tetragonal intermetallic CaAgYZn (space group P4mm, #99); DFT-LDA (remark: doubtful); density of states within about 0.2 eV of the Fermi energy 0.593 states/eV per atom
CuTi2As3 (space group P-4m2), on the lattice of CuHf2As3; GGA-PBEsol; lowest optical phonon frequency at Γ (imaginary shown as negative) 66.35 cm^-1
hexagonal intermetallic Ru₆ZnGaSn₄ (space group P6/mmm, #191); r²SCAN; density of states within about 0.4 eV of the Fermi energy 0.664 states/eV per atom; spin polarisation in the vicinity of the Fermi level -21.89 %; largest local spin magnetic moment μ_spin 1.204 μ_B
MgHg4Te5 (space group R3m), on the lattice of CdHg4Te5; HSE; theoretical E_gap 0.27 eV
monoclinic HfZr₂S₃Te₃ (space group Cm, #8); r2SCAN+rVV10+SOC; density of states within about 0.2 eV of the Fermi energy 0.162 states/eV per atom
θ-MnN (space group I4/mmm, #139), +2.4% (001) biaxial strain, out-of-plane dimension fixed; PBEsol+DMFT; maximum dynamically screened moment of a d shell in the paramagnetic state 3.805 μ_B; largest instantaneous d-shell magnetic moment 3.966 μ_B
ThSi2-type YSi2 (space group I41/amd); GGA-PBEsol; lowest optical phonon frequency at Γ (imaginary shown as negative) 104.5 cm^-1
rhombohedral intermetallic Pt₂Ni₃ (space group R3̄m, #166); GGA-PBEsol; ΔE_f 0.00 eV/atom